BaOs2P2 (space group I4/mmm), (001) surface / PBE / specific surface energy: 0.62 J m-2
Cs$_3$ScICl$_5$ (space group C2/c) / HSE06 / calculated bandgap energy: 4.42 eV
IrTlGe (space group P4/nmm) / r2SCAN+rVV10 / density: 11.32 g cm⁻³ / E$_{compound}$ − E$_{competing}$ phases: 158 meV per atom / cohesive energy (E$_{coh}$): 4.73 eV atom⁻¹ / density of states at the Fermi level: 0.31 per eV per atom
Pt$_3$Sb (space group I4/mmm) / r2SCAN / volume per atom: 16.8 A^3/atom
TiCuH (space group P4/nmm) / r2SCAN / density: 6.11 g cm⁻³ / E$_{compound}$ − E$_{competing}$ phases: 41 meV per atom / cohesive energy (E$_{coh}$): 3.93 eV atom⁻¹ / density of states at the Fermi level: 0.41 per eV per atom
(10$\bar{1}$2) La$_2$RhCuAs$_2$ surface (space group P$\bar{6}$m2) / PET-MAD / machine learning force field (MLFF) energy of nondissociative N$_2$ adsorption at MLFF-relaxed geometries: -0.83 eV
cubic antiperovskite Ca3GeO (space group Pm-3m), (211) surface / r2SCAN / specific surface energy: 1.02 J m-2
HfO2: monoclinic HfO2 with 1 N, 1 Si and 1 H added, and 1 O removed, in charge state +2, structure adc380 / r2SCAN / energy change from the start: -0.30 eV